Simulation summary

Sb₂O₃ (#14) by r2SCAN => theoretical Eg (direct) 3.03 eV [measured: Sb2O3 (orthorhombic, Pccn): optical gap = 3.3 eV]
Li2ZnO2 (P-42m) by r2SCANh => theoretical Eg (direct) 4.05 eV, ρ_calc 3.64 g/cc
LuOF (#216) by HSE06 => theoretical Eg (direct) 7.46 eV
CrSbF₈ (#12) by r2SCAN+U => theoretical Eg (direct) 3.61 eV